Calculated properties

Ca2Pd2Cu (space group Immm), Vac_Pd^0, 30-atom supercell by DFT-HSE06 -> density of states within about 0.4 eV of the Fermi energy 0.296 states/eV per atom
Rb5RhSeO2 (space group P4/mmm), Vac_Se^0, 36-atom supercell by DFT-HSE06 -> calculated largest eigenvalue gap in the neighborhood of the Fermi level 1.600 eV, calculated gap between the highest occupied and lowest unoccupied levels 0.564 eV, total spin magnetic moment of the cell 8 μ_B, maximum local spin moment 1.474 μ_B
CaNiPd3Ga6 (space group P-6m2) by DFT-PBEsol -> density of states within about 0.4 eV of the Fermi energy 0.360 states/eV per atom, largest normal-mode wavenumber at the simulation cell's Brillouin-zone center 217.3 cm^-1, mixing energy relative to CaPd4Ga6 and CaNi4Ga6 in the P-6m2 structure -13.42 meV per atom
SrMg2As2 (space group P-3m1), (10-11) surface, 13.5 Å film by BEEF-vdW -> IP 4.0 eV
InGaS2Se (space group Cmc2_1), two-dimensional structure, 2-layer by DFT (LDA) -> IP 6.6 eV
Hg2Zn2STe3 (space group Cm) by DFT-PBEsol -> formation energy from the elements -0.3 eV/atom
ErAu4(1 1 0) surface (space group I4/m), 4.7 Å thick film by BEEF-vdW -> density of states within about 0.2 eV of the Fermi energy 1.635 states/eV per atom, spin polarization near the Fermi level -83.02 %, maximum local spin moment 2.486 μ_B
GaAl2As2Sb (space group P1), Zn substituting for Ga (next to 3 As and 1 Sb), 1 in 4 by DFT-r2SCAN -> a-axis lattice constant 4.106 Å, cell length b 7.085 Å, lattice constant c 10.99 Å, average nearest-neighbor distance at the 4-coordinate dopant site 2.509 Å, ΔV/V (per-atom volumes) -0.584 %
niobium digermanide (space group P3_212), Mn_Nb, 1-in-9 replacement by DFT-PBEsol -> a-axis lattice constant 4.915 Å, lattice constant c 6.745 Å, average nearest-neighbor distance at the 10-coordinate dopant site 2.746 Å, ΔV/V (per-atom volumes) -1.115 %
Hf3Ti2Se9Te (space group P3m1), Ta_Hf (site 1 of 3), 1-in-9 replacement by DFT-r2SCAN -> density of states within about 0.4 eV of the Fermi energy 0.272 states/eV per atom
PdSeI2 (space group P-1), (010) surface, 12.7 Å film by MGGAC -> IP 6.0 eV
Cr2ZnC (space group P63/mmc), neutral C vacancy, 32-atom cell by DFT-PBEsol -> density of states within about 0.4 eV of the Fermi energy 0.740 states/eV per atom, spin polarization near the Fermi level 1.09 %
SrNiRuGe2 (space group F222) by DFT-HSE06 (remark: doubtful: the cell and its end members may not have kept one structure) -> mixing energy relative to SrRu2Ge2 and SrNi2Ge2 in the I4/mmm structure -12.08 meV per atom
bismuth niobate(0 1 0) surface (space group C2/c), 5.6 Å thick film by HISS+SOC (remark: doubtful: it includes the strain energy of another functional's geometry) -> specific surface energy 0.8 J m⁻²
Cs4Pd2TeSe3 (space group Pm) by DFT-r2SCAN (remark: doubtful: the cell and its end members may not have kept one structure) -> mixing energy relative to Cs2PdTe2 and Cs2PdSe2 in the Pbam structure 8.178 meV per atom
MgPtPd2 (space group P4/mmm), Zn_Pd, 1-in-16 replacement by DFT-HSE06 -> density of states within about 0.4 eV of the Fermi energy 0.539 states/eV per atom